Calculated properties

Boltzmann equation in the hybrid HSE06 predicts that BeB₂O₄ (space group I4̄) (temperature: 300, grain: 20) has an average lattice thermal conductivity at room temperature from the Boltzmann transport equation (HSE06) of 152.01 W m⁻¹ K⁻¹, a κ_L along the lowest-κ direction at room temperature (HSE06, BTE) of 140.98 W m⁻¹ K⁻¹, a highest-to-lowest directional ratio of lattice thermal conductivity κ_l at room temperature obtained by solving the BTE with HSE06 of 1.23, a HSE06 mean relative line width of the phonon modes at room temperature from the Peierls-Boltzmann equation of 0.20 %, a relative coherence contribution to the lattice thermal conductivity at room temperature (BTE, HSE06) of 0.07 % and an average lattice thermal conductivity at room temperature for a grain size of 20 nm (HSE06) of 25.8 W m⁻¹ K⁻¹.
HSE06, intrinsic part, bands filled at 300 K gives ThBiSb (space group I4/mmm) an intrinsic spin Hall conductivity calculated with HSE06 of 59 ħ/e S/cm and a HSE06 spin Hall conductivity with spin polarization parallel to the spin current of 459 ħ/e S/cm.
PBE0, of the electrons alone, at long wavelengths gives NaAlSi₆O(CN₂)₄N₆ (space group P2₁) a refractive index n of 1.716 and a n_max − n_min of 0.297.
r2SCAN+rVV10 predicts that NbRhGe (space group Pnma) has a calculated bandgap of 0.00 eV.
r²SCAN predicts that the (210) surface of CrF2 (space group P42/mnm) has a surface formation energy of 0.22 J m⁻².
r²SCAN gives TiMn3B4 (space group Pm) a shear modulus G of 174 GPa and a Young's modulus of elasticity of 391 GPa.
HSE predicts that Ag₂BeSiTe₄ (space group I4̄2m) has a magnetic moment of 0.00 μB per atom.
r²SCAN predicts that the (010) Na₅Sb surface (space group Pmmn) has a surface formation energy of 0.18 J m⁻².
GGA-PBEsol predicts that Ti₄RhN₂ (space group I4/mmm) has a bulk modulus B_0 of 225 GPa.
HSE gives SrGe₅(P₂Se₆)₃ (space group Pc) a calculated band gap including spin-orbit coupling of 2.24 eV.
r2SCAN+rVV10 predicts that the (021) gamma-sulphur surface (space group P2/c) has a surface formation energy of 0.14 J m⁻².
r2SCAN+rVV10 gives In₄Al₄SnSiTe₈ (space group P4̄) an average volume per atom of 32.5 Å³ per atom.
r²SCAN predicts that CuBe₆ (space group R3̄) has a magnetic moment of 0.00 μB per atom.
r²SCAN predicts that NbCo (space group Pm3̄m) has a r2SCAN full-QHA average linear CTE at room temperature of 6.3 ×10⁻⁶ K⁻¹, a r²SCAN fraction of the positive part of CTE(300 K) compensated by modes with γ_i < 0 of 0.00 % and a r2SCAN estimate of the isochoric thermal pressure slope dP_th/dT at high T of 3.74 MPa/K.
r²SCAN predicts that Cu₂ZnGeO₄ (space group P2/m) (temperature: 300) has a c-axis lattice thermal conductivity at room temperature from the Boltzmann transport equation with r2SCAN of 19.36 W m⁻¹ K⁻¹.
r²SCAN gives PaBi (space group R-3m) a magnetic moment of 0.00 μB per atom.